crystal & case & functional & remark & result \\
\hline
amorphous SiO$_2$ with an areal OH density of 4.1 groups/nm² & reaction O-H* + O-Ru(C5H5)* → (O)2Ru* + CpH (later ligand exchange; following O-H* + RuCp2 → O-Ru(C5H5)* + CpH; the grafted Ru is bonded to one O and one OH of the surface), periodic surface cell, 1.45 nm² & HSE06-D3(BJ)//r2SCAN+rVV10 & r2SCAN+rVV10 missed its lab check on barriers; a spin crossing wasn't calculated; may be largely strain; one patch of a glass that a learned potential made & barrier height 1.27 eV; barrier for the back reaction of the adsorbed products 0.30 eV; overall reaction barrier, maximum energy rise from any state to a subsequent state, including product desorption 3.63 eV \\
hydroxylated monoclinic ZrO2(-111), with 4.5 bridging OH per nm² & reaction HfCpCl3 → Hf(C5H5)Cl2* + Cl* (HfCpCl3 = trichloro(cyclopentadienyl)hafnium), 1.33 nm² cell & optB88-vdW//r2SCAN+rVV10 & r2SCAN+rVV10 missed its lab check on barriers; includes a rearrangement of the surface & E$_a$ from the adsorbed state 0.74 eV \\
a-HfO$_2$ slab with 6.7 surface OH per nm² & reaction CF3C2H4SH → C3H4F3S* + H* (by S-H scission), simulation cell cross-section 1.19 nm² & optB88-vdW//r2SCAN+rVV10 & r2SCAN+rVV10 missed its lab check on barriers; one patch of a glass that a learned potential made & E$_a$ from the adsorbed state 0.20 eV; ΔE‡ relative to the separated reactants -0.98 eV \\
H-covered Si(001)-2×1, strained by +1.5% in its plane & reaction SiCl2(g) + H* → SiHCl2* (insertion in a surface bond) at a surface Si atom, periodic surface cell, 2.44 nm² & RPBE//r2SCAN+rVV10 & not checked against measurements & activation barrier from the adsorbed state 0.49 eV; ΔE$_{TS}$ with reactants at infinite separation as reference 0.73 eV; backward reaction barrier 1.82 eV; overall energy barrier (largest rise from any state to a later one) 0.73 eV \\